With DD-r2SCAN + one-dimensional multiphonon theory with HSE06 coupling, we obtain for the H_i–F_O center in monoclinic HfO2 (O site with 3 Hf ligands, mean bond length 2.08 Å, net spin moment 1 μB when the charge is +1 and 0 μB when it is 0, metastable geometry at charge +1) (remark: one charge is never the lowest (negative U); one vibration describes it poorly; the host also self-traps holes; such values missed their lab check badly, and real capture can be far faster) a σp(T = 300 K) for direct multiphonon capture of a hole at a defect of charge 0 of 4.8e-18 cm².
Calculations on an Ag_Ga center in InGaZnO4 (indium gallium zinc oxide) (P2/m) (no cation disorder, net spin moment per supercell 1 μB in charge state -1 and 0 μB in charge state -2) with HISS + one-dimensional multiphonon theory with HSE06 coupling (remark: other routes probably dominate; depends on where the coupling is taken; such values missed their lab check badly, and real capture can be far faster) yield a σp(T = 300 K) for direct multiphonon capture of a hole at a defect of charge -2 of 7.4e-21 cm².